First-principles data

An O atom (bonded to 2 In and 1 Zn at 1.82 to 2.12 Å) in low-density amorphous structure of InGaZnO4 at 4.75 grams per cubic centimetre (defect-free, quenched sample 7) was studied in r2SCAN with semicore states (remark: such values missed their lab check; a learned potential made the glass; the sign means little, as η is near 1), where its ¹⁷O C_Q equals 2.73 MHz.